When neutral Kᵢ in KLaGeSe₄ in P2₁, No. 4 (28-atom cell, from the pure elements) is calculated with r2SCAN, the defect formation energy is -0.25 eV.
When the tungsten diarsenide (010) surface in C2/m, No. 12 (8.2 Å film) is calculated with PET-MAD-S 1.6 (machine-learned potential), the surface energy γ is 1.57 J/m².
When a neutral Nb vacancy (next to 4 C and 2 N) in Ti2Nb2CN3 in P4mm (32-atom cell) is calculated with r2SCAN+SOC, the electronic density of states near the Fermi level (within about 0.4 eV) is 0.413 states/eV per atom.
When Pb_Al (site 3 of 3) in Au₈Al₃ in R3̄c, No. 167 (1 in 12) is calculated with PBEsol, the ΔE_sub is 1.95 eV.
When MgZrIrIn in F-43m is calculated with LDA, the me* is 1.00 m0.
We ran SevenNet-l3i5+D3(BJ) (machine-learned potential) on InGa₃Se₄ in Cm, No. 8 and found that its mean atomic volume is 25.8 Å³ per atom.
We ran LAK on the lithium hexafluorostannate (001) surface in P4₂/mnm, No. 136 (18.4 Å film) (remark: doubtful: it includes the strain energy of another functional's geometry) and found that its surface energy γ is 0.37 J/m².
We ran r2SCAN on Pb_Sn in a sheet of SnPt₂Se₆ (1 in 4) and found that its ionization potential is 6.09 eV.
We ran HSE12s on the MgZrRh (100) surface in P4/nmm, No. 129 (16.2 Å film) and found that its work function φ is 3.89 eV.
When La_Ba (9-fold site) in orthorhombic barium digermanide (1 in 16) is calculated with PET-OMat-S (machine-learned potential), the ΔE_sub is -0.08 eV.
When Ti substituting for Y (17-fold site) in YSi3 in I4/mmm (1 in 8) is calculated with optB88-vdW (remark: doubtful: it includes the strain energy of another functional's geometry), the ΔE_sub is 1.81 eV.
We ran HSE06 on the Ag₂SnS₂Te (100) surface in Cmc2₁, No. 36 (6.1 Å film) and found that its theoretical bandgap energy is 2.26 eV.
When the Sc₂FeAl₄Ge₂ (101) surface in I4/mmm, No. 139 (7.8 Å film) is calculated with PBEsol, the electronic density of states near the Fermi level (within about 0.2 eV) is 0.619 states/eV per atom.
When a 2D sheet of ZnTeMoO₆ in P2₁2₁2, No. 18 (1 layer) is calculated with HSE06+D3, the theoretical bandgap energy is 4.33 eV.
When HfSiC₂ in Pmc2₁, No. 26 is calculated with GW (G₀W₀@r2SCAN), the theoretical min. direct gap is 0.957 eV.
When PtPd5 in C2/m is calculated with HSE06, the theoretical bandgap energy is 0.00 eV.